triclinic Ag₁₈Bi₅HfSe₁₈ (P1)
functional: r2SCAN+rVV10
volume: 23.4 Å^3/atom

tetragonal HfNTa (P4/nmm), Be interstitial
functional: DFT-r2SCAN
remark: with one N atom pushed out of its site, with the framework broken
single-atom beryllium binding energy in the host: -3.52 eV

Mg3CdS4 (P-43m)
functional: derived from HSE06, and from the study of self-trapping (r2SCAN+rVV10, with the carrier's self-interaction removed), with any spin-orbit correction
theoretical separation of the self-trapped hole level from the CBM (any SOC correction included in the gap): 2.65 eV

monoclinic yttrium disulfide(112) surface (P2₁/c)
functional: DFT-r2SCAN
surface energy per unit area: 0.61 J/m^2

orthorhombic AsSSc₂ (Pnma)
functional: DFT-r2SCAN
crystallographic density Dx: 4.15 g/cm³
energy above the convex hull of competing phases: 53 meV atom⁻¹
E_coh: 5.30 eV per atom
DOS(EF): 0.40 per eV per atom

CaB2C6 (Fmm2)
functional: DFT-r2SCAN
theoretical minimum vertical gap between the valence and conduction bands: 0.89 eV

cubic CrO₂₄Pb₈Zr₇ (Pm3̄m)
functional: r2SCANh
crystallographic density Dx: 8.14 g/cm³

orthorhombic AgAl₁₆O₄₀Ti₇(111) surface (Fmm2)
functional: DFT-r2SCAN
remark: may be polar
surface energy per unit area: 1.57 J/m^2

tetragonal Ag₈Al₇RhTe₁₆ (I4̄)
functional: HSEsol
volume: 29.6 Å^3/atom

orthorhombic Bi₂Ca₂Zn (Cmc2₁)
functional: r2SCAN+rVV10
E_form: -0.79 eV per atom

Cd2TeSe (I-42d)
functional: r2SCAN+rVV10
bulk elastic modulus: 48 GPa

cubic Se₄Sr₃Zn (P4̄3m)
functional: DFT-HSE06
theoretical energy band gap: 2.57 eV

cubic NRh₂Zr₄ (Fd3̄m)
functional: DFT-PBEsol
net magnetic moment μ: 0.00 Bohr magnetons per atom

orthorhombic Ca₃Ge₃Ni₂ (Cmcm)
functional: DFT-r2SCAN
crystallographic density Dx: 4.78 g/cm³
energy above the convex hull of competing phases: 35 meV atom⁻¹
E_coh: 3.99 eV per atom
DOS(EF): 0.63 per eV per atom

anti-Th3P4-type La₄Sb₃(111) surface
functional: DFT-r2SCAN
surface energy per unit area: 0.92 J/m^2

orthorhombic Bi₂O₆Te (Cmce), Zn incorporated on the Bi sublattice
functional: the study of a defect (r2SCAN, against HSE06's band edges)
formation energy of the defect with the Fermi level at mid-gap, under growth conditions that favour it: 1.77 eV

triclinic Ag₈F₂₈Ga₄Mg₃Pt (P1)
functional: DFT-r2SCAN
volume: 13.2 Å^3/atom

MnNi3Ge2 (P63/mmc)
functional: DFT-r2SCAN
lowest antisite pair formation energy: 0.65 eV

LaPtTlH2 (P63/mmc)
functional: DFT-r2SCAN
modulus of elasticity in shear: 35 GPa
tensile modulus: 93 GPa

hexagonal I₈PbSr₃ (P6₃mc)
functional: DFT-HSE06
theoretical energy band gap: 4.17 eV

orthorhombic GeN₂Ti₄ (Cmcm), B interstitial
functional: DFT-r2SCAN
remark: with one N atom pushed out of its site
single-atom boron binding energy in the host: -2.56 eV
V(host + one B atom) − V(host): 12.6 Å^3

orthorhombic Dy₃Ga₈Ni₃ (Immm)
functional: DFT-r2SCAN
crystallographic density Dx: 8.62 g/cm³
energy above the convex hull of competing phases: 19 meV atom⁻¹
DOS(EF): 0.38 per eV per atom

rhombohedral IrO₁₂Sc₆ (R3̄)
functional: DFT-HSE06
theoretical minimum vertical gap between the valence and conduction bands: 2.13 eV

NaSr5Tl6 (Immm)
functional: DFT-r2SCAN
E_form: -0.45 eV per atom